Computed values

r2SCAN0 predicts that substitutional Rh on the Si site in wurtzite-stannite MgCu2SiSe4 (1 in 4) has a calculated energy gap between occupied and unoccupied states of 1.466 eV, a total magnetic moment per cell of 1 μB and a max. atomic spin moment m_s of 0.533 μB.

DFT-r2SCAN gives neutral interstitial O in rhombohedral ordered In0.5Al0.5O (R-3m) (28-atom cell, from the pure elements) a formation enthalpy of -0.22 eV.

PET-OMat-S (machine-learned potential) gives triclinic Be4Sn4P6BiSb (P1) a ΔE_f of -0.12 eV per atom.

DFT-HSE06 gives the (0001) surface plane of hexagonal La3Co3Bi (P63/m) (8.5 Å film) (remark: doubtful) a work function Φ of 2.66 eV.

DFT-PBEsol predicts that substitutional Si on the Zn site in 2H-zinc selenide (1 in 18) has an energy of substitution of 2.61 eV.

DFT-HSE06 gives substitutional I on the S site in rhombohedral ordered Cs2S0.5Se0.5 (R-3m) (1 in 4) (remark: doubtful) a calculated maximum bandgap in the neighbourhood of the Fermi energy of 2.080 eV and a total magnetic moment per cell of 1 μB.

mBEEF predicts that substitutional Au on the Sn site in 4H-tin disulfide (1 in 18) (remark: doubtful: it includes the strain energy of another functional's geometry) has an energy of substitution of 2.22 eV.

optB88-vdW+U+SOC predicts that Er substituting for In (11-fold site) in Ni2In3 (P-3m1) (1 in 18) has a mean density of states in a window of roughly ±0.4 eV centred on E_F of 0.375 states/eV per atom, a total magnetic moment per cell of 2.977 μB, a max. atomic spin moment m_s of 2.867 μB and a maximum on-site orbital magnetic moment (absolute value) of 2.127 μB.

DFT-HSE06 gives the (10-10) surface plane of Ti2ZnN MAX phase (5.2 Å film) a mean density of states in a window of roughly ±0.2 eV centred on E_F of 0.439 states/eV per atom.

r2SCAN+SOC predicts that the (11-20) surface plane of trigonal GdAl2Si2 (P-3m1) (8.3 Å film) has a magnetization M of 1.55 μ_B/atom.

DFT-r2SCAN predicts that the (10-11) surface plane of rhombohedral Ta6Al7 (R-3m) (8.7 Å film) has a γ_surf of 2.16 J/m².

optPBE-vdW gives the (100) surface of Rh3Ni (I4/mmm) (5.6 Å film) (remark: doubtful) a magnetization M of 0.08 μ_B/atom.

SevenNet-l3i5 (machine-learned potential) gives the (010) surface of CoAsS (Pmn21) (9.1 Å film) a γ_surf of 1.68 J/m².

DFT-r2SCAN predicts that the (100) surface of Zn6S5Te (C2) (17.4 Å film) has an E_vac − E_CBM of 3.56 eV.

r2SCAN+rVV10 predicts that substitutional Pb on the Li site in zinc-blende lithium chloride (1 in 27) has a total magnetic moment per cell of 1 μB and a max. atomic spin moment m_s of 0.317 μB.

DFT (LDA) predicts that orthorhombic Mo3Ga4 (Immm) (remark: doubtful: it includes the strain energy of another functional's geometry) has a ΔE_f of 0.02 eV per atom.